formula & space group & case & functional & remark & result \\
\hline
rhombohedral B$_3$Ta$_3$W & R3m, #160 & uniaxial [0001] strain of +0.75% & MACE-MPA-0 (machine-learned potential) & - & cell volume per atom 12.8 Å³/atom \\
BaHfP2 & P4/nmm & on the lattice of BaTiP2 & HSE & - & theoretical band gap E$_g$ 0.00 eV \\
rhombohedral Al$_3$Ga$_2$In$_2$Sb$_7$ & R3m, #160 & - & r²SCAN & - & hole eff. mass (directional harmonic avg.) 0.097 m0 \\
trigonal Ba$_3$Bi$_4$Cu$_2$Mg$_2$ & P$\bar{3}$m1, #164 & - & DFT-LDA & doubtful: the gap is so narrow that the bands may be crossed or inverted & theoretical smallest direct gap 0.060 eV \\
tetragonal Ba$_2$O$_6$SnZr & P4/mmm, #123 & - & SevenNet-l3i5 (machine-learned potential) & - & cell volume per atom 15.0 Å³/atom \\
orthorhombic Cu$_2$GeSSe$_2$ & Cmc2$_1$, #36 & under +3.38% shear between [100] and [010] & r²SCAN & - & theoretical band gap E$_g$ 0.28 eV \\
rhombohedral Li$_3$S$_3$Sb & R$\bar{3}$, #148 & +2% equibiaxial strain in (0001), other strain components zero & HSE & - & theoretical smallest direct gap 3.032 eV \\
hexagonal B$_6$Hf$_2$Nb & P6/mmm, #191 & - & PET-MAD-S 1.6 (machine-learned potential) & - & G$_{VRH}$ 196.2 GPa; polycrystalline Young's modulus (Hill) 449.6 GPa; C$_{11}$ 478.0 GPa; C$_{12}$ 49.69 GPa; C$_{13}$ 121.3 GPa; C$_{33}$ 365.8 GPa \\